With GW (G0W0 from r²SCAN), we obtain for beta-Li2SO4 (P21/c, monoclinic) a calculated bandgap of 10.23 eV. With r2SCAN, we obtain for tetragonal Ti2VGa (P4/mmm, tetragonal) an atomic volume of 15.6 Å³/atom.